At the r²SCAN level, BaGeAs (No. 187) shows a density of states within about 0.2 eV of the Fermi energy of 0.407 states/eV per atom and a ⟨vF⟩ of 7.109 10⁵ m/s.
At the GGA-PBEsol level, the (11-20) surface of Hf2GaC (P63/mmc) (6.5 Å film) shows a density of states within about 0.2 eV of the Fermi energy of 0.671 states/eV per atom.
At the HSE03 level, the (11-20) surface of manganese cobalt silicide Mn3Co3Si2 (No. 160) (thickness t = 3.9 Å) shows a density of states within about 0.2 eV of the Fermi energy of 0.280 states/eV per atom and a largest on-site spin moment of 4.236 μ_B.
At the WC level, Hf2Co4Ga3 intermetallic (No. 12) shows a density of states within about 0.2 eV of the Fermi energy of 0.633 states/eV per atom, an electron spin polarization in an energy window around EF of 19.14 % and a largest on-site spin moment of 0.576 μ_B.